DFT results

| Crystal | Space group | System | Functional | Remark | Result |
|---|---|---|---|---|---|
| monoclinic hafnium(IV) oxide | - | niobium-for-hafnium substitution, charge -1, spin 1, about C1 symmetry, nucleus: O with 3 Hf at 2.13 to 2.21 Å and 1 Nb at 2.22 Å, 2.22 Å from the atom with the most spin | r²SCAN on HSE06 geometries | in a test radical the isotropic part was over 25% off the all-electron value | isotropic part of the ¹⁷O hyperfine tensor -1.57 MHz; anisotropic ¹⁷O hyperfine coupling constant b (A∥ = a + 2b) -1.68 MHz |
| α-quartz silicon(IV) oxide | P3₂21 | fluorine-for-oxygen substitution adjacent to a carbon-for-silicon substitution, charge 0, spin 1/2, about C1 symmetry, nucleus: O with 2 Si at 1.61 Å, 3.76 Å from the atom with the most spin | HSE06 | - | isotropic part of the ¹⁷O hyperfine tensor -5.87 MHz; anisotropic ¹⁷O hyperfine coupling constant b (A∥ = a + 2b) -0.50 MHz; ¹⁷O NQCC -5.56 MHz; ηQ 0.20; spin-up minus spin-down electron count in the atom's Voronoi cell 0.004 electrons; integrated s spin density inside the atomic PAW sphere 0.001 electrons |